DFT results

* WZnRa₂O₆ (Fm3̄m, No. 225): DFT-PBEsol average volume per atom 14 Å3/atom